First-principles data

RuIrCo$_{3}$ (I4mm, no. 107), (110) facet, 7.4 Å film
functional: GGA-PBEsol
average DOS within approximately ±0.2 eV of the Fermi level: 1.418 states/eV per atom
spin polarisation near the Fermi level: -27.05 %
maximum local spin moment: 1.750 μB

magnesium silicon nitride, (110) surface slab, about 10 Å thick (on the ordered crystal's own axes), with Be for the outermost Mg
functional: HSE06@PBE
computed band gap: 4.19 eV

InAlAsSb (R3m), neutral In-on-As antisite, 28-atom cell, from the pure elements
functional: PBE+D3
remark: doubtful: it includes the strain energy of another functional's geometry
E$_{form}$: 2.23 eV

Ga$_{2}$AlP$_{2}$As (Cm, no. 8)
functional: LDA
remark: doubtful
CBM effective mass: 0.37 m_e

BaSrSnTiO$_{6}$ (Pmmm, no. 47)
functional: LDA
hole eff. mass (directional harmonic avg.): 1.212 m_e

VMnC (I-4m2, no. 119), (100) facet, 7.9 Å film
functional: PW91
remark: doubtful
WF: 4.33 eV

ordered Si$_{0.5}$Ge$_{0.375}$Sn$_{0.125}$ (P3m1, no. 156), substitutional As on the Ge site (site 1 of 3), 1 in 12
functional: MACE-MPA-0 (machine-learned potential)
energy of substitution: -0.01 eV

ordered MgS$_{0.8}$Te$_{0.2}$ (R-3m, no. 166), (11-20) facet, 7.5 Å film
functional: RPBE
computed band gap: 1.25 eV

Ca2AsCl (P3m1), Cu substituting for Ca (6-fold site), under +1.5% of biaxial strain in the (0001) plane (on the ordered crystal's own axes), 1 in 18
functional: HSE
computed largest spacing between adjacent energy levels near the Fermi level: 1.847 eV
computed HOMO-LUMO gap: 0.542 eV
maximum local spin moment: 0.186 μB

ordered Mg$_{0.5}$Zn$_{0.5}$O (P3m1, no. 156), neutral Zn-site vacancy (site 1 of 2), 32-atom cell
functional: GGA-PBE
average outward relaxation of the first-neighbor shell around the defect: 0.200 Å
maximum displacement of a host atom from its unrelaxed position: 0.325 Å

ordered Sb$_{2}$Se$_{1.5}$Te$_{1.5}$ (Pm, no. 6), ultrathin sheet, 1 layer
functional: LDA
remark: doubtful
ionization energy: 4.91 eV

BiSb$_{3}$Se$_{3}$Te$_{3}$ (Cm, no. 8), neutral Bi-on-Sb antisite defect (site 2 of 3), 30-atom cell, from the pure elements
functional: PET-OMat-S+D3(BJ) (machine-learned potential)
E$_{form}$: -0.33 eV

Pd$_{6}$InPb (P4/mmm, no. 123)
functional: LDA
alloy formation enthalpy from the Pm-3m parent compounds Pd$_{3}$In and Pd$_{3}$Pb: 4.742 meV/atom

FeNiS$_{4}$ (P2/m, no. 10), (110) facet, 8.1 Å film
functional: LDA
remark: doubtful
average DOS within approximately ±0.2 eV of the Fermi level: 0.557 states/eV per atom

HfMoN$_{2}$ (P-6m2, no. 187)
functional: GGA-PBEsol
Debye characteristic temperature from elastic data: 508.6 K

Ba$_{2}$SrO$_{3}$ (P-3m1, no. 164), substitutional La on the Ba site, 12.5% La
functional: GGA-PBE
a: 3.840 Å
unit-cell parameter c: 9.451 Å
mean dopant–neighbour distance over the 6 closest atoms: 2.523 Å
volumetric strain based on volume per atom: -2.240 %